formula  symmetry  method  remark  formation energy [eV atom⁻¹]
monoclinic La2Rh2Zn  C2/c, monoclinic  BEEF-vdW  doubtful: it includes the strain energy of another functional's geometry  -0.70
monoclinic In2Ga2TeSe2S  Pm, monoclinic  r2SCAN+D3(BJ)  -  -0.60
Sc6AsS5  C2/m  rev-vdW-DF2  doubtful: it includes the strain energy of another functional's geometry  -2.01
tetragonal W3Cr2  P4/mmm, tetragonal  r2SCAN+rVV10  doubtful: it includes the strain energy of another functional's geometry  0.14
orthorhombic Ba2Mg4AgAuSi2  Amm2, orthorhombic  PET-MAD-S 1.6 (machine-learned potential)  -  -0.44
monoclinic Sn2Pb3Se5S  C2/m, monoclinic  PET-MAD-S 1.6 (machine-learned potential)  -  -0.51
hexagonal TaNb6C2N5  P-6m2, hexagonal  SevenNet-0 (machine-learned potential)  -  -0.73
orthorhombic Ba2VN3  Cmce, orthorhombic  DFT (r2SCAN)  -  -1.30
hexagonal CsRbNaAs  P63mc, hexagonal  DFT (r2SCAN)  -  -0.46
cubic VSb3Rh12  Im-3m, cubic  OFR2  doubtful: it includes the strain energy of another functional's geometry  -0.27
orthorhombic Mg3PdAl  Pmmn, orthorhombic  hybrid DFT (HSE06)  doubtful: it includes the strain energy of another functional's geometry  -0.40
monoclinic Cu2SbPS6  Cm, monoclinic  DFT (r2SCAN)  -  -0.18
hexagonal VGe2  P6222, hexagonal  PET-MAD-S 1.6 (machine-learned potential)  -  -0.12
monoclinic Y3ScTe8  C2, monoclinic  DFT (LDA)  doubtful: it includes the strain energy of another functional's geometry  -1.19
Hf3ZrGaSi  C2  PET-MAD-S 1.6 (machine-learned potential)  -  -0.64
monoclinic SrAuSbSe3  P21/m, monoclinic  hybrid DFT (HSE06)  doubtful: it includes the strain energy of another functional's geometry  -0.80